Calculated properties

## F diffusion along the Σ3 (110) twist grain boundary in bcc W
r²SCAN results
remark: this method missed its lab check
migration barrier of the interstitial F (along [1-12]): 0.73 eV
migration barrier of the interstitial F (along [1-1-1]): 0.76 eV